Cu3PS2Se2 (space group Pmn21), point defect H(i)
functional: r²SCAN with HSE06 band edges
emission width at 300 K (hole capture at charge 0): 0.31 eV

KNaO5SmTa (space group P4/nmm), point defect Ti(Ta)
functional: r²SCAN with HSE06 band edges
emission width at 300 K (electron capture at charge 0): 0.80 eV

wurtzite CdSe (space group P63mc), Ta on Cd's site
functional: HSE06
remark: further charges may be stable
emission width at 300 K (electron capture at charge +3): 0.29 eV

tetragonal perovskite O3PbTi, point defect V(O), Wyckoff site 1b, x = 0.5, y = 0.5, z = 0.84
functional: DD-RSH-CAM
remark: further charges may be stable
emission width at 300 K (hole capture at charge +1): 0.79 eV